Task: estimate the r2SCAN+SOC result for the NbW (010) surface (Cmmm, No. 65) (t_film = 9.0 Å).
Answer: surface energy 2.81 J/m2

Task: estimate the r2SCAN meta-GGA result for the (001) surface of RuCoSi2 (P21) (9.1 Å film) (remark: doubtful: it includes the strain energy of another functional's geometry).
Answer: surface energy 2.17 J/m2

Task: estimate the DFT (PBEsol) result for the MgCd₂ZnS₄ (010) surface (Cm, No. 8) (t_film = 10.0 Å).
Answer: surface energy 0.43 J/m2

Task: estimate the EAM (force field) result for the (11-20) surface of MgCu3 (R-3m) (4.1 Å film).
Answer: surface energy 1.12 J/m2